{"compound": "hydroxylated α-cristobalite SiO2(101) (single silanols, 4.9 OH/nm²)", "system": "band of the Si-O stretch of OH bonded to Si (mixed with the bend of OH bonded to Si; motion of the slab's own bonds; 4 modes per cell) at the reacting site before the step O-H* + HfCp(NMe2)3 → O-Hf(C5H5)(NMe2)2* + HNMe2, lateral cell size 1.6 nm²", "method": "GGA-PBEsol", "remark": "such values missed their lab check in r2SCAN+rVV10", "harmonic band position averaged over modes with intensities as weights [1/cm]": 897}